Ag2GaBS4 [I-4], (100) surface, 5.5 Å film
functional: r2SCAN+rVV10
calculated direct band gap: 1.897 eV

K2CdGeSe4 [I-42m, tetragonal], (001) surface, 6.8 Å slab
functional: HSE06
calculated direct band gap: 1.142 eV

Sn3ZnO4 [Amm2]
functional: HSE06+D3
calculated direct band gap: 2.031 eV

Mg3BN3 [P4/mmm, tetragonal], (110) surface, 6.5 Å slab
functional: BLYP
calculated direct band gap: 1.213 eV